InAl2PAs2 (I-4m2) by revTPSS (remark: doubtful) → average electron effective mass 0.33 mₑ